Computed values

InB3P2Sb2 in P-4m2
functional: r2SCAN
density: 5.205 g/cm^3
⟨dNN⟩: 2.208 Å
lattice parameter a: 3.658 Å
lattice parameter c: 10.79 Å
average B-site bond length (4 nearest neighbors): 2.208 Å

ordered Sn0.5Ge0.5 in P-3m1
functional: HSE06
DOS within ~0.2 eV of EF: 0.127 states/eV per atom

ScZn2NiB in P4/mmm
functional: HSE06
E_form: -0.04 eV atom⁻¹

Cd3SnSe4 in I-42m, -1% strain applied along the [100] axis
functional: HSE06
volume per atom: 31.2 Å^3/atom

MoTa2NbC4 in Pmmm
functional: HISS
calculated VBM–CBM gap: 0.00 eV

Zr2Ti4CuAgN2 in I4/mmm
functional: HSE06
polycrystalline transverse sound velocity: 4.068 km s⁻¹
elastic Debye temperature θD: 546.5 K

Sr2GeO4 in I4/mmm, +1.5% (001) biaxial strain
functional: PBEsol
E_strained − E_unstrained: 3.676 meV/atom
mean biaxial stress (tension positive): 3.177 GPa

Sr6Bi3IBr2 in C2/m, +4.5% (001) biaxial strain
functional: MACE-MPA-0 (machine-learned potential)
volume per atom: 42.8 Å^3/atom

CsC2O2 in C2/m, +1.2% uniaxial strain along [010]
functional: HSE06+BSE
ground-state direct-exciton binding energy: 2.934 eV

Ni2AuSn in Cmcm
functional: r2SCAN-L
calculated VBM–CBM gap: 0.00 eV

Ta2NiSi2 in Immm
functional: optPBE-vdW
volume per atom: 14.4 Å^3/atom

Be4SeO7 in F-43m, on the lattice of Be4TeO7
functional: r2SCAN
calculated Eg^dir: 0.271 eV

chalcopyrite BeSiAs2
functional: HSE06
calculated Eg^dir: 1.698 eV

Hf4CN3 in Pmmm
functional: optB88-vdW
volume per atom: 11.9 Å^3/atom

HgAsP in R3m
functional: PBEsol
VRH shear modulus G: 13.14 GPa
Hill-averaged Young's modulus: 34.00 GPa
elastic modulus C11: 92.15 GPa
elastic modulus C12: 22.17 GPa
elastic modulus C13: 14.50 GPa
elastic modulus C33: 21.73 GPa

Hg2MnZnS2Se2 in Cm
functional: TASK
remark: not the ground state
highest spin moment of any atom: 4.542 Bohr magnetons

Ag2Al2SeS3 in C2
functional: PBEsol
hole effective mass mh* harmonically averaged over directions: 0.556 mₑ
VRH shear modulus G: 19.83 GPa
Hill-averaged Young's modulus: 54.40 GPa
frequency of the highest optical mode at Γ in the computed cell: 431.6 cm⁻¹
ΔE_mix vs. I-42d AgAlSe2 and I-42d AgAlS2: 3.404 meV/atom
ν_VRH: 0.371

Ga2TeS in P63mc
functional: LDA
remark: without LO-TO splitting
highest optical phonon frequency at Γ: 319 cm⁻¹

V6GaSb in Pm-3
functional: LDA
DOS within ~0.2 eV of EF: 1.671 states/eV per atom

ordered Cd0.5Zn1.5SnO4 in R-3m
functional: AM05
conduction-band effective mass: 0.17 mₑ

CaAuInGa in C2/m, under 3 GPa
functional: HSE12
calculated VBM–CBM gap: 0.00 eV

ScPdNi4 in F-43m
functional: r2SCAN+rVV10
volume per atom: 12.4 Å^3/atom

SnPb3F4Br4 in Cm, +1.6% uniaxial strain along [010], other dimensions held
functional: GW (G0W0 from r2SCAN)
calculated Eg^dir: 3.764 eV

Li9BiSb2 in Immm
functional: PET-OMAD-S (machine-learned potential)
E_form: -0.63 eV atom⁻¹

Pt2CuAu in I4/mmm, constrained to the Pt2CuZn lattice
functional: WC
DOS within ~0.2 eV of EF: 1.034 states/eV per atom
average Fermi velocity: 3.407 10⁵ m/s

KGdTe2 in R-3m, uniaxial strain ∥ [0001]: +1.6%, transverse dimensions constant
functional: TASK
highest spin moment of any atom: 6.785 Bohr magnetons

Fe2Ga2S5 in P-3m1, +1.2% strain applied along the [11-20] axis
functional: r2SCAN+rVV10
remark: not the ground state
lattice parameter a: 3.622 Å
lattice parameter c: 15.01 Å
density: 3.974 g/cm^3
⟨dNN⟩: 2.320 Å
shortest Ga nearest-neighbour distance: 2.200 Å
longest Ga–neighbour distance in the first coordination sphere: 2.336 Å

SbTe5 in P2/m, +1% (001) biaxial strain
functional: revTPSS
DOS within ~0.2 eV of EF: 0.471 states/eV per atom

SrRh2P2 in P3221
functional: PBEsol+U
volume per atom: 18.1 Å^3/atom

Sc3N2 in P-3m1, (0001) plane strained biaxially by +1.5%, remaining dimensions unchanged
functional: WC
DOS within ~0.2 eV of EF: 0.326 states/eV per atom

Sr2Y2AgAuSe2Te4 in Amm2
functional: PBEsol
remark: doubtful
average high-frequency dielectric constant: 10.05
n_avg (long-wavelength limit, mean over directions): 3.170

La3Tl3S3TeSe2 in Cm, +1.8% shear strain between [100] and [010]
functional: PBEsol
calculated Eg^dir: 1.644 eV